Computed values

With r²SCAN + spin-orbit coupling, we obtain for CeMg4N4 [C2/m] a bandgap (r2SCAN, SOC included) of 1.57 eV.
Calculations on Hf2Pd2GaSb [I-42d] with r²SCAN + spin-orbit coupling yield a bandgap (r2SCAN, SOC included) of 0.52 eV.
Calculations on Li3Y2ScTe6 [C2/m] with r²SCAN + spin-orbit coupling yield a bandgap (r2SCAN, SOC included) of 0.84 eV.
Calculations on Cs<sub>4</sub>HTeI [I4mm] with r²SCAN + spin-orbit coupling yield a bandgap (r2SCAN, SOC included) of 2.37 eV.
With r²SCAN + spin-orbit coupling, we obtain for C10H7F3N2O2S [P-1] a bandgap (r2SCAN, SOC included) of 2.91 eV.
With r²SCAN + spin-orbit coupling, we obtain for Lu2Te4O11 [C2/c] a bandgap (r2SCAN, SOC included) of 3.73 eV.
With r²SCAN + spin-orbit coupling, we obtain for C<sub>2</sub>H<sub>2</sub>Cs<sub>2</sub>N<sub>10</sub> [P2<sub>1</sub>2<sub>1</sub>2<sub>1</sub>] a bandgap (r2SCAN, SOC included) of 4.35 eV.
Calculations on SnIn<sub>2</sub>BaBr<sub>6</sub> [R3] with r²SCAN + spin-orbit coupling yield a bandgap (r2SCAN, SOC included) of 2.53 eV.
With r²SCAN + spin-orbit coupling, we obtain for Hf<sub>6</sub>CoBr<sub>15</sub> [Im-3m] a bandgap (r2SCAN, SOC included) of 1.36 eV.
With r²SCAN + spin-orbit coupling, we obtain for SnBiS<sub>2</sub>Cl [C2/m] a bandgap (r2SCAN, SOC included) of 0.33 eV.
With r²SCAN + spin-orbit coupling, we obtain for Ba<sub>2</sub>PaS<sub>5</sub>H [Cmc2<sub>1</sub>] a bandgap (r2SCAN, SOC included) of 1.50 eV.
With r²SCAN + spin-orbit coupling, we obtain for K<sub>3</sub>InI<sub>6</sub>O<sub>18</sub> [P-1] a bandgap (r2SCAN, SOC included) of 3.76 eV.